Calculated properties

Li$_3$PS$_3$O (Cm) by PBEsol (remark: doubtful: the cell and its end members may not have kept one structure) → mixing energy relative to Li$_3$PO$_4$ and Li$_3$PS$_4$ in the I$\bar{4}$2m structure 27.19 meV atom⁻¹